Computed values

Within LDA, B5As3Sb2 [#5] is found to have a directional harmonic mean hole mass ⟨1/mh*⟩⁻¹ of 0.239 mₑ.
Within PBEsol, Al2Ge2O7 [#227] (remark: doubtful) is found to have a directional harmonic mean hole mass ⟨1/mh*⟩⁻¹ of 0.897 mₑ.
Within BLYP+D3(BJ), Ca4SbTe2Br [#66] is found to have a directional harmonic mean hole mass ⟨1/mh*⟩⁻¹ of 0.343 mₑ.
Within HSE12s, ZnMgHg2Se4 [#82] is found to have a directional harmonic mean hole mass ⟨1/mh*⟩⁻¹ of 0.369 mₑ.
Within LDA+U, a sheet of LiCrBr4 [P2/m] (3 layers) is found to have a directional harmonic mean hole mass ⟨1/mh*⟩⁻¹ of 0.834 mₑ and a max. atomic spin moment ms of 3.212 μB.
Cd2Zn3S4Se [#1] was studied in BEEF-vdW, where its directional harmonic mean hole mass ⟨1/mh*⟩⁻¹ equals 0.331 mₑ.
TiRuFeGe [F-43m] was studied in r2SCAN+rVV10, where its directional harmonic mean hole mass ⟨1/mh*⟩⁻¹ equals 0.256 mₑ.
A 2D sheet of platinum disulfide [#166] (1 ML) was studied in HSEsol (remark: doubtful), where its directional harmonic mean hole mass ⟨1/mh*⟩⁻¹ equals 0.774 mₑ.
BiAgSF2 [#63] was studied in r²SCAN, where its directional harmonic mean hole mass ⟨1/mh*⟩⁻¹ equals 1.539 mₑ.
Hg4Mg2S2TeSe3 [#1] was studied in r²SCAN (remark: doubtful), where its directional harmonic mean hole mass ⟨1/mh*⟩⁻¹ equals 0.191 mₑ.
AgYSSe [#166] was studied in rev-vdW-DF2, where its directional harmonic mean hole mass ⟨1/mh*⟩⁻¹ equals 1.041 mₑ.
NbTaYLaO8 [#5] was studied in r²SCAN, where its directional harmonic mean hole mass ⟨1/mh*⟩⁻¹ equals 1.813 mₑ and its excess enthalpy over a mechanical mixture of C2 La2TaNbO8 and C2 Y2TaNbO8 equals 13.27 meV per atom.